{"compound": "HfSe", "system": "(11-20)-oriented film, ~9 Å thick", "method": "PBEsol", "a [angstrom]": 3.592, "cell length b [angstrom]": 6.013, "average distance from each atom to its closest neighbor [angstrom]": 2.653, "thickness t measured between outermost atomic centres [angstrom]": 7.441}